Calculated properties

## LaPd2Ga2(100) surface [No. 129], outermost layer LaPd2Ga2, subsurface LaPd2Ga2
r²SCAN results
surface energy: 1.16 J/m²

## SrLaAgSeS2(001) surface [No. 63], outermost layer half a layer of SrAgSe, subsurface S
r2SCAN+rVV10 results
surface energy: 0.68 J/m²

## wurtzite InN(11-20) surface [No. 186], outermost layer InN, subsurface InN
r²SCAN results
surface energy: 1.53 J/m²

## SrMgPt [Pnma], (100) surface, ending in Sr over Mg
r²SCAN results
surface energy: 0.84 J/m²

## K6Co2O7 [P21/c], (001) surface, ending in O over K and CoO
r2SCAN+U results
surface energy: 0.53 J/m²

## Mg2Co3O8(001) surface [No. 2], outermost layer Mg, subsurface 4 O
r2SCAN+U results
surface energy: 0.96 J/m²

## CoTa2O6(001) surface [No. 136], outermost layer half a layer of CoO2, subsurface TaO2
r2SCAN+U results
surface energy: 1.43 J/m²

## L21 GdAg2In(100) surface, outermost layer half a layer of Ag, subsurface GdIn
r²SCAN results
surface energy: 1.18 J/m²

## β-BeO(100) surface, outermost layer BeO, subsurface BeO
r²SCAN results
surface energy: 1.03 J/m²

## Y6Ir2O(10-1) surface [No. 14], outermost layer 2 Y, subsurface Y
r²SCAN results
surface energy: 1.28 J/m²

## Al2GeS(001) surface [No. 122], outermost layer half a layer of Al, subsurface GeS
r²SCAN results
surface energy: 0.98 J/m²

## AlN(001) surface [No. 136], outermost layer AlN, subsurface AlN
r²SCAN results
surface energy: 2.86 J/m²

## Cs2CoF6(331) surface [No. 225], outermost layer 2 F, subsurface Cs
r2SCAN+U results
surface energy: 0.17 J/m²

## Chevrel-phase YMo6S8(11-20) surface, outermost layer half a layer of S, subsurface half a layer of S and Mo
r²SCAN results
surface energy: 0.57 J/m²

## DyNiSb2 [P4/nmm], (001) surface, ending in half a plane of Sb over Dy
r²SCAN results
surface energy: 0.77 J/m²

## NaLa6OsI12 [R-3], (10-10) surface, ending in I over I, I, La, I, La, I, I, La and NaOs
r2SCAN+rVV10 results
surface energy: 0.24 J/m²

## MgGa2SnAs4(001) surface [No. 121], outermost layer half a layer of Ga, subsurface 2 As
r2SCAN+rVV10 results
surface energy: 0.92 J/m²

## BaCuTeF(101) surface [No. 129], outermost layer Te, subsurface CuF
r²SCAN results
surface energy: 0.41 J/m²

## BaYCuSe3(130) surface [No. 63], outermost layer Cu, subsurface Ba
r2SCAN+rVV10 results
surface energy: 0.59 J/m²

## defect chalcopyrite ZnIn2Te4(100) surface, outermost layer Te, subsurface Te and ZnIn2
r2SCAN+rVV10 results
surface energy: 0.51 J/m²

## CoAlSi(010) surface [No. 11], outermost layer CoAlSi, subsurface CoAlSi
r²SCAN results
surface energy: 1.70 J/m²

## Ba2HgS3(101) surface [No. 62], outermost layer Ba, subsurface S, S and S
r2SCAN+rVV10 results
surface energy: 0.66 J/m²

## Y5Rh2In4(010) surface [No. 55], outermost layer half a layer of Y, subsurface In
r²SCAN results
surface energy: 1.18 J/m²

## Sr2Ti6O13(20-1) surface [No. 12], outermost layer O, subsurface O and Sr
r2SCAN+U results
surface energy: 0.81 J/m²

## Na4FeO4(112) surface [No. 2], outermost layer O (out of NaO), subsurface Na, Na (out of NaO) and NaFe
r2SCAN+U results
surface energy: 0.53 J/m²

## Cr5Se8(20-1) surface [No. 12], outermost layer Se, subsurface Cr, Se and Se
r²SCAN results
surface energy: 0.26 J/m²

## Ca2Au(001) surface [No. 62], outermost layer Ca, subsurface Au, Ca and Ca
r²SCAN results
surface energy: 0.59 J/m²

## ScFeSi(001) surface [No. 62], outermost layer half a layer of Si, subsurface half a layer of Fe, half a layer of Fe, half a layer of Si and Sc
r²SCAN results
surface energy: 2.11 J/m²

## As2TeSe2(201) surface [No. 12], outermost layer Se, subsurface Se and AsTe
r2SCAN+rVV10 results
surface energy: 0.21 J/m²

## SrGa2S4(011) surface [No. 66], outermost layer 2 S, subsurface Ga
r²SCAN results
surface energy: 0.29 J/m²

## V7Sn(101) surface [No. 139], outermost layer half a layer of Sn, subsurface V
r²SCAN results
surface energy: 2.30 J/m²

## La2AgF8(010) surface [No. 12], outermost layer F, subsurface La
r²SCAN results
surface energy: 0.48 J/m²